Rh2O3(II)-type Al2O3, Be_Al by r²SCAN with HSE06 band edges (remark: further charges may be stable) -> zero-phonon line (ZPL) for electron capture at q = 0 5.39 eV, Franck-Condon shift dFC for capture of an electron by a center of charge 0 1.50 eV, average phonon energy for electron capture in charge state 0 78 meV, lower limit of the Huang-Rhys parameter for electron capture at q = 0 19.3, classical ΔEb for nonradiative electron capture at charge 0 2.51 eV, PL peak position for radiative electron capture by the 0 charge state 3.88 eV
zinc-blende CdTe (F-43m, cubic), Cd_Te by HSE06 -> no-phonon line energy for hole trapping by the defect in charge state +1 1.08 eV, relaxation energy E_rel (hole capture, initial charge +1) 0.52 eV, average phonon energy for hole capture in charge state +1 11 meV, lower-bound estimate of the Huang–Rhys parameter S for hole trapping in charge state +1 47.4, classical hole capture barrier from the configuration coordinate diagram (initial charge +1) 0.15 eV, Eem (radiative h⁺ capture, initial charge +1) 0.56 eV